Computed values

[r2SCAN] Ga5Ti4Zn (P4/m): G = 81 GPa, elastic modulus = 199 GPa
[r2SCAN] HfCo (Pm-3m): G = 78 GPa, elastic modulus = 198 GPa
[r2SCAN] half-Heusler IrSbZr: structural energy difference, PbFCl prototype minus this structure = 400 meV per atom
[r2SCAN+DMFT at 600 K with a fixed double counting] GaGdNi2 (Pmma), double counting: fixed, bands: r2scan, kelvin: 600: smaller of the magnetic-ion shares of the valence and conduction band edge states in DMFT, taken as 0 when no gap exists or a wide band sets it = 0.00 %
[diffusion Monte Carlo on cohesion (with LDA's fixed nodes, against r2SCAN+rVV10)] LiCl·H2O (Cmcm): ΔE_coh (DMC − DFT) = 0.01 eV atom⁻¹
[r2SCAN+rVV10] Cl4Gd2S (C2/c): G = 25 GPa, elastic modulus = 66 GPa
[r2SCAN] Sc4Ni3Pb4 (R3): E_f = -0.19 eV atom⁻¹
[r2SCAN] B2O6SrTi (10-17) (R-3): γ_surf = 0.81 J m⁻²
[HSE06] Ag3As2Sr (C2/m): calculated band gap = 0.00 eV
[diffusion Monte Carlo on cohesion (with LDA's fixed nodes)] diarsenic pentaselenide (As2Se5) (P2_1/c): diffusion Monte Carlo cohesive energy = 2.61 eV atom⁻¹
[LDA] Y3Pd (Pnma): repulsive spin-fluctuation interaction strength μs = 0.75
[r2SCAN] C14 TiZn2 (P63/mmc), (11-23) surface: γ_surf = 1.84 J m⁻²